Calculated properties

HSE06 ΔSCF on r2SCAN+rVV10 geometries run on dried amorphous SiO2, with strained, exposed Si and 1.4 free OH per nm², O atom (bonded to C and Hf, and to Si of the surface; O-C 1.44 Å, O-Hf 2.14 Å, O-surface Si 1.75 Å) of intact adsorbed Hf(OMe)4, coverage 0.69 per nm² (remark: its lab check passed, but had no case like this; one small patch, and a learned potential made the glass; the surface is metastable, as it has a lower form; at best metastable, as a reacted form is lower) finished: EB(O 1s) (adsorbate-free surface E_vac = 0, calibrated to one experimental line) = 539.42 eV, O 1s core-level shift with respect to the substrate line = 1.26 eV
r2SCAN ΔSCF on r2SCAN+rVV10 geometries run on clean amorphous InGaZnO4, surface O atom (bonded to 2 Zn, and to Si of the adsorbate; 0.6 Å below the adsorbate-free surface's top heavy atom) beside reacted Si(OEt)4 (split into C6H15O3Si (on O and Zn) and C2H5O (on Zn)), adsorbate coverage of 0.86 per nm² (remark: its lab check passed, but had no case like this; one small patch, and a learned potential made the glass; other products may be lower) finished: EB(O 1s) (adsorbate-free surface E_vac = 0, calibrated to one experimental line) = 537.37 eV, O 1s core-level shift with respect to the substrate line = 1.34 eV, ΔBE_initial(O 1s) vs. substrate peak = 0.58 eV, core-hole screening contribution to the O 1s BE shift relative to the substrate signal = 0.76 eV
PBEsol ΔSCF on r2SCAN geometries run on amorphous Al2O3 film with TiN(001) top and bottom electrodes and 5.2 × 10¹⁴ cm⁻² of extra oxygen, O atom (bonded to 3 Al at 1.75 to 1.97 Å; 5.5 Å into the amorphous Al2O3 from the electrode's outer plane) in a stack (remark: atoms' shifts narrowly missed their lab check; one small model of the interface; the stack has a lower, rebuilt form; the oxide's binding energies are probably too high) finished: O 1s XPS peak position in binding energy (EF = 0, calibrated to one measured peak) = 531.57 eV
HSE06 ΔSCF on r2SCAN+rVV10 geometries run on surface-hydroxylated m-HfO2(001) (7.6 OH_br/nm²) (remark: its lab check passed, but had no case like this) finished: interior O 1s BE (depth ≈ 5 Å, vs. E_vac, one-point calibration to experiment) = 535.31 eV